Calculated properties

Y2Sc2InN5 (R3m, rhombohedral), (11-20) biaxial strain, ε = -4.5%; PET-OMat-S (machine-learned potential); E_strain: 65.95 meV atom⁻¹; mean in-plane stress (negative in compression): -19.15 GPa
KInS2 (R-3m, rhombohedral), (0001) biaxial strain, ε = -0.75%; MACE-MPA-0 (machine-learned potential); E_strain: 0.917 meV atom⁻¹; mean in-plane stress (negative in compression): -0.807 GPa
Hf2Zr3O10 (C2/m, monoclinic), shear strain of +4.5% between the [001] and [010] directions; r2SCAN; E_strain: 5.058 meV atom⁻¹; tangential stress: 3.330 GPa
MgZnO2 (P3m1, trigonal), +3.6% [0001] uniaxial strain, lateral dimensions fixed; PBE; E_strain: 8.171 meV atom⁻¹; stress along the uniaxial loading direction (positive for tension): 6.267 GPa
GeSi7 (R3m, rhombohedral), (0001) biaxial strain, ε = -1.6%; Tersoff (force field); E_strain: 6.787 meV atom⁻¹; mean in-plane stress (negative in compression): -3.450 GPa
In2SeS (R3m, rhombohedral), shear strain of +2.25% between the [1-100] and [0001] directions; LDA; E_strain: 0.652 meV atom⁻¹; tangential stress: 0.360 GPa
PBr3 (P63), +1% biaxial strain in the (0001) plane, other dimensions held; rev-vdW-DF2; E_strain: -0.016 meV atom⁻¹; mean in-plane stress (negative in compression): 0.176 GPa
Sc2AsPO8 (I-4m2, tetragonal), (001) biaxial strain, ε = -0.75%; PET-OMat-S (machine-learned potential); E_strain: 0.912 meV atom⁻¹; mean in-plane stress (negative in compression): -1.719 GPa
VFeN2 (P-4m2, tetragonal), -3% [100] uniaxial strain, lateral dimensions fixed; PBEsol (remark: doubtful); E_strain: 10.21 meV atom⁻¹
WN (P63/mmc), +1.5% biaxial strain in the (0001) plane; PET-OMat-S (machine-learned potential); E_strain: 10.88 meV atom⁻¹; mean in-plane stress (negative in compression): 10.99 GPa
B20 NiSi (P213, cubic), +2.4% axial strain in the [001] direction; PET-OMat-S (machine-learned potential); E_strain: 1.442 meV atom⁻¹; stress along the uniaxial loading direction (positive for tension): 1.625 GPa
chalcopyrite BeSiN2 (I-42d), +0.8% uniaxial strain along [001]; MACE-MPA-0 (machine-learned potential); E_strain: 0.515 meV atom⁻¹; stress along the uniaxial loading direction (positive for tension): 2.454 GPa
cubic SrTiO3 (Pm-3m, cubic), +1.6% [110] uniaxial strain, lateral dimensions fixed; LDA; E_strain: 3.332 meV atom⁻¹; stress along the uniaxial loading direction (positive for tension): 5.778 GPa
K2PdCl4 (P4/mmm, tetragonal), +3.6% (100) biaxial strain, out-of-plane dimension fixed; PBEsol; E_strain: 6.393 meV atom⁻¹; mean in-plane stress (negative in compression): 1.024 GPa
MgZn5O6 (R3, rhombohedral), (0001) biaxial strain, ε = -1%; MACE-MPA-0 (machine-learned potential); E_strain: 1.651 meV atom⁻¹; mean in-plane stress (negative in compression): -2.176 GPa
BaTiO3 (Amm2, orthorhombic), (010) biaxial strain, ε = +0.75%; PET-OMat-S+D3(BJ) (machine-learned potential); E_strain: 1.364 meV atom⁻¹; mean in-plane stress (negative in compression): 2.164 GPa